Calculated properties

DFT (r2SCAN) run on ordered Ge0.9Si0.1 (No. 119), +1.2% biaxial strain in the (001) plane finished: unit-cell edge length a = 4.047 Å, c = 27.92 Å, density = 4.953 g/cm^3, avg. NN distance r_NN = 2.454 Å, shortest Si–X distance (X in the first shell) = 2.430 Å, longest Si–neighbour distance in the first coordination sphere = 2.430 Å
PET-MAD-S 1.6 (machine-learned potential) run on ordered In0.5Ga0.5S, 2D slab, -2% biaxial strain in its plane finished: energy relative to the unstrained structure = 7.557 meV per atom, average in-plane stress (tensile positive) = -2.103 N/m